DFT results

NaTlBi$_2$Ti$_2$O$_8$ [P2$_1$, #4] was studied in r2SCAN+rVV10 (remark: or more), where its heaviest principal electron mass equals 50 m_0.